Within r²SCAN+U, Ca$_3$MoO$_6$ (R3) (remark: without LO-TO splitting) is found to have a highest phonon wavenumber at q = 0 (without LO–TO splitting) of 776 cm-1.
Mn$_9$Pt$_2$B$_8$ (Immm) was studied in r2SCAN meta-GGA, where its net spin moment equals 0.35 μB/atom.